Calculated properties

With r²SCAN, we obtain for orthorhombic NiRh₃Al₆ (space group Amm2) a mean interatomic distance between rhodium and its 8 nearest neighbouring atoms of 2.580 Å.